(-111) facet of monoclinic HfO2 hydroxylated to 2.3 terminal and 2.3 bridging OH sites per nm², band of the Hf-O stretch of OH bonded to Hf (mixed with the torsion of OH bonded to Hf; one mode per cell) at the reacting site before the step O-H* + AlMe3 → O-AlMe2* + CH4, cell area 1.3 nm² by DFT-PBEsol (remark: not checked against measurements) -> infrared intensity per cell for polarization perpendicular to the surface 29 km/mol